an isolated Ni adatom on Mo(100) was studied in PBEsol (remark: the same calculation in r2SCAN+rVV10 missed its lab check on barriers; probably depends on the cell's size), where its exchange diffusion barrier with a surface atom equals 1.076 eV.